Calculated properties

1. monoclinic Ge₃SiO₈ (P2/m, no. 10), -0.8% [001] uniaxial strain: rigid-ion Morse (force field) volume 9 Å³/atom
2. MgNi2Ge2O8 (P-3c1): PBE+U net moment 0.0 μB/atom